BaZrSi3O9 (P-6c2): calculated and measured properties

Lattice constant c. Calculations give 10.14 Å with DFT-PBE. Experiment gives 9.98 Å (benitoite structure, X-ray powder diffraction).